Computed values

- non-crystalline In–Ga–Zn oxide with [In]:[Ga]:[Zn] = 4:1:1, O atom (bonded to 3 In and 1 Zn at 1.98 to 2.48 Å), defect-free, quenched sample 1: LAK on r2SCAN geometries (remark: such values missed their lab check; a learned potential made the glass) quadrupole coupling C_Q of ¹⁷O 2.91 MHz
- non-crystalline In–Ga–Zn oxide with [In]:[Ga]:[Zn] = 4:2:3, O atom (bonded to 2 In and 1 Zn at 1.92 to 2.12 Å), defect-free, quenched sample 6: r2SCAN with semicore states (remark: such values missed their lab check; a learned potential made the glass) quadrupole coupling C_Q of ¹⁷O 5.37 MHz
- low-density non-crystalline InGaZnO4 (mass density 5.24 g/cm³), O atom (bonded to 2 Ga and 1 Zn at 1.80 to 1.95 Å), defect-free, quenched sample 3: DFT-r2SCAN (remark: such values missed their lab check; a learned potential made the glass) quadrupole coupling C_Q of ¹⁷O 5.10 MHz, field-gradient asymmetry η 0.82
- indium gallium oxide (amorphous, 1 In per 5 Ga), O atom (bonded to 1 In and 2 Ga at 1.84 to 2.30 Å), defect-free, quenched sample 1: HSE06 on r2SCAN geometries (remark: such values missed their lab check; a learned potential made the glass) quadrupole coupling C_Q of ¹⁷O 4.54 MHz
- indium gallium oxide (amorphous, 1 In per 1 Ga), O atom (bonded to 3 In and 1 Ga; 3.12 Å from the defect) at interstitial H (charge -1; as a hydroxyl; nearest metals In at 2.4 Å, In at 2.5 Å, Ga at 2.8 Å, In at 2.9 Å and In at 3.0 Å): DFT-r2SCAN (remark: such values missed their lab check; a learned potential made the glass; it may ionize in a larger cell; metals trap two of the electrons, and in HSE06 such forms are almost never as stable as charge +1; includes a lasting rearrangement of the glass) quadrupole coupling C_Q of ¹⁷O 2.29 MHz, field-gradient asymmetry η 0.50
- non-crystalline In–Ga–Zn oxide with [In]:[Ga]:[Zn] = 1:1:2, O atom (bonded to 1 In and 3 Zn; 3.97 Å from the defect) at interstitial H (charge -1; as H on metal; nearest metals In at 1.8 Å, In at 1.9 Å, Zn at 2.2 Å, Zn at 2.9 Å and Zn at 3.2 Å): LAK on r2SCAN geometries (remark: such values missed their lab check; a learned potential made the glass; usually not the lowest form at this charge; includes a lasting rearrangement of the glass) quadrupole coupling C_Q of ¹⁷O 4.02 MHz
- indium zinc oxide (amorphous, 1 In per 2 Zn), O atom (bonded to 2 In and 1 Zn at 1.90 to 2.17 Å), defect-free, quenched sample 2: DFT-r2SCAN (remark: such values missed their lab check; a learned potential made the glass) quadrupole coupling C_Q of ¹⁷O 4.51 MHz, field-gradient asymmetry η 0.26
- amorphous In-Ga-Zn oxide (In:Ga:Zn = 1:1:4), O atom (bonded to 2 Ga and 2 Zn at 1.87 to 2.12 Å), defect-free, quenched sample 2: r2SCAN with semicore states (remark: such values missed their lab check; a learned potential made the glass) quadrupole coupling C_Q of ¹⁷O 2.89 MHz
- amorphous In-Ga-Zn oxide (In:Ga:Zn = 2:1:1), O atom (bonded to 2 In and 1 Zn at 1.94 to 2.11 Å), defect-free, quenched sample 4: DFT-r2SCAN (remark: such values missed their lab check; a learned potential made the glass) quadrupole coupling C_Q of ¹⁷O -5.38 MHz, field-gradient asymmetry η 0.88
- non-crystalline In–Ga–Zn oxide with [In]:[Ga]:[Zn] = 1:2:1, O atom (bonded to 2 In and 1 Ga; 3.38 Å from the defect) at an O vacancy (charge +2; the missing O was bonded to 1 In and 2 Ga; nearest metals In at 1.8 Å, Ga at 1.9 Å, Ga at 2.2 Å, Ga at 3.5 Å and Zn at 3.7 Å): LAK on r2SCAN geometries (remark: such values missed their lab check; a learned potential made the glass; includes a lasting rearrangement of the glass) quadrupole coupling C_Q of ¹⁷O 3.83 MHz
- amorphous In-Ga oxide (In:Ga = 3:1), O atom (bonded to 3 In; to 3 In and 1 Ga without the defect; 3.00 Å from the defect) at interstitial H (charge -1; as a hydroxyl; nearest metals In at 2.6 Å, In at 2.6 Å, In at 2.6 Å, In at 2.8 Å and In at 3.1 Å): DFT-r2SCAN (remark: such values missed their lab check; a learned potential made the glass; it may ionize in a larger cell; metals trap two of the electrons, and in HSE06 such forms are almost never as stable as charge +1; includes a lasting rearrangement of the glass) quadrupole coupling C_Q of ¹⁷O 3.21 MHz, field-gradient asymmetry η 0.48
- non-crystalline In–Ga–Zn oxide with [In]:[Ga]:[Zn] = 5:1:3, O atom (bonded to 2 In and 2 Zn; 3.59 Å from the defect) at interstitial H (charge +1; as a hydroxyl; nearest metals Zn at 2.2 Å, Ga at 2.5 Å, In at 2.7 Å, In at 2.7 Å and In at 2.7 Å): DFT-r2SCAN (remark: such values missed their lab check; a learned potential made the glass; the structure isn't a minimum in HSE06) quadrupole coupling C_Q of ¹⁷O -1.87 MHz, field-gradient asymmetry η 0.77
- non-crystalline In–Ga–Zn oxide with [In]:[Ga]:[Zn] = 1:3:2, O atom (bonded to 1 In, 1 Ga and 2 Zn; 2.96 Å from the defect) at an O vacancy holding one H (charge +1; as H on metal; the missing O was bonded to 1 Ga and 3 Zn; nearest metals Ga at 1.7 Å, Zn at 2.1 Å, Zn at 2.1 Å, Zn at 2.3 Å and Ga at 3.0 Å): HSE06 on r2SCAN geometries (remark: such values missed their lab check; a learned potential made the glass) quadrupole coupling C_Q of ¹⁷O -3.18 MHz
- gallium zinc oxide (amorphous, 5 Ga per 1 Zn), O atom (bonded to 3 Ga; 3.10 Å from the defect) at an O vacancy holding two H (charge 0; as two H on metals; the missing O was bonded to 3 Ga; nearest metals Ga at 1.6 Å, Ga at 2.0 Å, Ga at 2.1 Å, Ga at 3.5 Å and Ga at 3.5 Å): DFT-r2SCAN (remark: such values missed their lab check; a learned potential made the glass) quadrupole coupling C_Q of ¹⁷O 4.21 MHz, field-gradient asymmetry η 0.61
- non-crystalline In–Ga–Zn oxide with [In]:[Ga]:[Zn] = 2:1:3, O atom (bonded to 1 Ga and 2 Zn; to 2 Ga and 1 Zn without the defect; 1.61 Å from the defect) at interstitial H (charge -1; as a hydroxyl; nearest metals Ga at 2.4 Å, Zn at 2.5 Å, Zn at 2.5 Å, In at 2.5 Å and Zn at 2.6 Å): HSE06 on r2SCAN geometries (remark: such values missed their lab check; a learned potential made the glass; it may ionize in a larger cell; metals trap two of the electrons, and in HSE06 such forms are almost never as stable as charge +1; includes a lasting rearrangement of the glass) quadrupole coupling C_Q of ¹⁷O 3.71 MHz
- indium gallium oxide (amorphous, 2 In per 1 Ga), O atom (bonded to 3 In and 1 Ga; 2.71 Å from the defect) at interstitial H (charge -1; as H on metal; nearest metals Ga at 1.5 Å, Ga at 2.6 Å, Ga at 2.9 Å, In at 2.9 Å and In at 3.3 Å): LAK on r2SCAN geometries (remark: such values missed their lab check; a learned potential made the glass; usually not the lowest form at this charge; includes a lasting rearrangement of the glass) quadrupole coupling C_Q of ¹⁷O 1.89 MHz
- non-crystalline In–Ga–Zn oxide with [In]:[Ga]:[Zn] = 1:3:6, O atom (bonded to 1 In, 1 Ga and 1 Zn; 3.62 Å from the defect) at interstitial H (charge -1; as H on metal; nearest metals Ga at 1.6 Å, Ga at 2.3 Å, Zn at 2.6 Å, Zn at 3.1 Å and Zn at 3.3 Å): HSE06 on r2SCAN geometries (remark: such values missed their lab check; a learned potential made the glass; usually not the lowest form at this charge) quadrupole coupling C_Q of ¹⁷O 5.35 MHz
- indium zinc oxide (amorphous, 1 In per 1 Zn), O atom (bonded to 2 In and 2 Zn; 3.01 Å from the defect) at interstitial H (charge -1; as a hydroxyl; nearest metals Zn at 2.3 Å, In at 2.5 Å, In at 2.6 Å, In at 2.8 Å and In at 2.8 Å): HSE06 on r2SCAN geometries (remark: such values missed their lab check; a learned potential made the glass; metals trap two of the electrons, and in HSE06 such forms are almost never as stable as charge +1; includes a lasting rearrangement of the glass) quadrupole coupling C_Q of ¹⁷O 3.72 MHz
- gallium zinc oxide (amorphous, 1 Ga per 2 Zn), O atom (bonded to 1 Ga and 3 Zn; to 1 Ga and 2 Zn without the defect; 2.78 Å from the defect) at an O vacancy holding two H (charge 0; as two H on metals; the missing O was bonded to 2 Ga and 1 Zn; nearest metals Ga at 1.8 Å, Zn at 2.0 Å, Zn at 2.5 Å, Zn at 2.6 Å and Zn at 3.5 Å): HSE06 on r2SCAN geometries (remark: such values missed their lab check; a learned potential made the glass; includes a lasting rearrangement of the glass) quadrupole coupling C_Q of ¹⁷O 2.75 MHz
- non-crystalline In–Ga–Zn oxide with [In]:[Ga]:[Zn] = 2:3:1, O atom (bonded to 1 In and 2 Ga; 3.91 Å from the defect) at an O vacancy (charge +2; the missing O was bonded to 1 In and 2 Ga; nearest metals Ga at 2.2 Å, In at 2.3 Å, Ga at 2.4 Å, Ga at 3.4 Å and Zn at 3.5 Å): DFT-r2SCAN (remark: such values missed their lab check; a learned potential made the glass) quadrupole coupling C_Q of ¹⁷O 3.37 MHz, field-gradient asymmetry η 0.41
- non-crystalline In–Ga–Zn oxide with [In]:[Ga]:[Zn] = 3:1:2, O atom (bonded to 2 In, 1 Ga and 1 Zn at 1.96 to 2.26 Å), defect-free, quenched sample 6: r2SCAN with semicore states (remark: such values missed their lab check; a learned potential made the glass) quadrupole coupling C_Q of ¹⁷O -2.07 MHz
- non-crystalline In–Ga–Zn oxide with [In]:[Ga]:[Zn] = 5:1:6, O atom (bonded to 2 In and 2 Zn; 3.47 Å from the defect) at an O vacancy holding two H (charge +2; as one H on metal and a hydroxyl; the missing O was bonded to 1 In, 1 Ga and 1 Zn; nearest metals Zn at 1.7 Å, Ga at 2.0 Å, In at 2.8 Å, Zn at 3.3 Å and Zn at 3.3 Å): HSE06 on r2SCAN geometries (remark: such values missed their lab check; a learned potential made the glass) quadrupole coupling C_Q of ¹⁷O 2.86 MHz
- non-crystalline In–Ga–Zn oxide with [In]:[Ga]:[Zn] = 3:1:1, O atom (bonded to 2 In and 1 Ga; 3.29 Å from the defect) at interstitial H (charge +1; as a hydroxyl; nearest metals In at 2.6 Å, In at 2.7 Å, In at 2.8 Å, Ga at 2.8 Å and In at 3.0 Å): HSE06 on r2SCAN geometries (remark: such values missed their lab check; a learned potential made the glass) quadrupole coupling C_Q of ¹⁷O 6.25 MHz
- non-crystalline In–Ga–Zn oxide with [In]:[Ga]:[Zn] = 1:4:1, O atom (bonded to 3 Ga and 1 Zn at 1.84 to 2.29 Å), defect-free, quenched sample 2: HSE06 on r2SCAN geometries (remark: such values missed their lab check; a learned potential made the glass; the sign means little, as η is near 1) quadrupole coupling C_Q of ¹⁷O 2.95 MHz